DFT results

[r2SCAN with half a core hole] amorphous InGaZnO₄ quenched at 3 K/ps, O atom (neighbours Ga at 1.88 Å (which has 4 O), Ga at 2.03 Å (5 O), In at 2.12 Å (5 O); 2.09 Å from the defect) at an O vacancy (charge +2; the missing O was bonded to 1 In, 1 Ga and 2 Zn; nearest metals Ga at 1.9 Å, In at 2.1 Å, Zn at 2.5 Å, Zn at 2.5 Å and In at 3.7 Å), 1 eV line broadening, absolute energy scale set by the measured peak of ZnO (remark: such values missed their lab check; a learned potential made the glass): O K-edge XANES onset energy at σ = 0.25 Mb = 531.52 eV, spectral centroid E_c of the oxygen K-edge absorption in the range 528 to 548 eV = 538.92 eV, O K-edge XAS peak position (1st of 2 peaks) = 534.2 eV, energy of the 2nd of 2 maxima in the oxygen K-edge X-ray absorption spectrum = 542.9 eV